When SiHMe3 adsorbed on amorphous SiO2 with 4.1 OH per nm² (coverage 0.69 per nm², intact) is calculated with RPBE-D3//r²SCAN+rVV10 (remark: the same calculation in r2SCAN+rVV10 missed its lab check; one small patch, and a learned potential made the glass; the surface is metastable, as it has a lower form), the adsorption energy (negative if bound) is -0.67 eV.